HfN (space group P63/mmc, No. 194), (0001)-plane biaxial strain: +1%, cell clamped out of plane | r2SCAN meta-GGA (remark: doubtful) | mean Fermi velocity: 5.010 10⁵ m/s
Al5N2P3 (space group R3m, No. 160) | PET-MAD-S 1.6 (machine-learned potential) | shear modulus (Hill average): 59.41 GPa | Young's modulus (Hill average): 150.0 GPa | elastic constant C11: 173.0 GPa | elastic constant C12: 52.70 GPa | elastic constant C13: 63.55 GPa | elastic constant C33: 259.8 GPa
GeO6Si2 (space group C2, No. 5), under uniaxial strain of +0.75% in the [001] direction | DFT (PBE) | longest distance from Ge to its first shell of neighbours: 1.755 Å | mean transverse strain: -0.158 %
Ge2ZrTiO6 (space group R3m) | WC | calculated smallest direct gap: 2.644 eV
O2Si (space group P3121, No. 152), (0001)-plane biaxial strain: +3.6%, cell clamped out of plane | DFT-LDA | static dielectric constant: 4.6 [lab value: unstrained O2Si (quartz, P3121): static permittivity 4.49 (293 K)]
TaNbMo2 (space group C2/m) | DFT (PBEsol) | density of states within about 0.2 eV of the Fermi level: 0.654 states/eV per atom | mean Fermi velocity: 6.788 10⁵ m/s | Drude plasma energy (mean over directions): 8.004 eV | resistivity times mean free path, ρλ (mean over directions): 6.658 10⁻¹⁶ Ω m²
ordered Ca0.5Sr0.5RuO3 (space group Imm2, No. 44) | DFT (PBEsol) | density of states within about 0.2 eV of the Fermi level: 0.567 states/eV per atom | spin polarisation near the Fermi level: -19.89 % | largest spin moment on one atom: 1.193 μB
ordered Ge0.75Si0.25 (space group P3m1, No. 156), under uniaxial strain of +2.4% in the [1-100] direction | GFN1-xTB (tight binding) | volume: 24.0 Å³/atom
AlAuZn (space group F-43m, No. 216) | DFT (PBE) (remark: without LO-TO splitting) | highest zone-center phonon: 219 cm-1
CaNiCl5 (space group C2/c) | PET-OMat-S (machine-learned potential) | shear modulus (Hill average): 9.88 GPa | Young's modulus (Hill average): 26.38 GPa
1T-HfSe2 (space group P-3m1), +3% biaxial strain in the (0001) plane, other dimensions held | optB88-vdW | lowest optical phonon at the zone centre (negative if imaginary): 84.63 cm⁻¹
ordered W0.5Mo0.5S2, two-dimensional (2D) nanosheet, ε_yy = +1.5%, other strain components zero, y in-plane and ⊥ shortest lattice vector | DFT (PBEsol) | electron affinity: 4.11 eV
SiGe11 (space group P3m1) | DFT (PBEsol) | volume: 22.5 Å³/atom
Ba4Zr3SnO12 (space group P4/mmm), -2% biaxial strain in the (001) plane | r2SCAN meta-GGA (remark: without LO-TO splitting) | highest zone-center phonon: 691 cm-1
Na5S2Se2Y (space group P21, No. 4) | DFT (PBEsol) | hole mass (harmonic mean over directions): 1.832 m_e
GaInNSb (space group P3m1, No. 156), ε_biax = -2% in the (0001) plane | DFT (PBEsol) (remark: doubtful) | mean Fermi velocity: 4.799 10⁵ m/s | energy relative to the unstrained cell: 6.789 meV/atom